Computed values

Calculations on wurtzite GaN (P63mc) with GGA-PBE yield a shear modulus (VRH average) of 104.4 GPa, a Hill Young's modulus E<sub>H</sub> of 260.1 GPa, a c<sub>11</sub> of 323.3 GPa, a c<sub>12</sub> of 111.5 GPa and a c<sub>13</sub> of 77.79 GPa. Measurements on it find a shear modulus of 120 GPa (isotropic average), a Young's modulus of 308 GPa (single crystal), a C11 of 373 GPa (wurtzite, 300 K), a C12 of 141 GPa (wurtzite, 300 K) and a C13 of 106 GPa (wurtzite, single crystal, bulk).
With GGA-PBE, we obtain for GeSi2 (I-4m2) (remark: without LO-TO splitting) a highest-frequency Γ mode without LO–TO splitting of 468 cm^-1.